Simulation summary

According to PBEsol, the (010) orthorhombic CGeSi4 surface (Imm2) (5.4 Å thick) has a vacuum work function of 5.11 eV.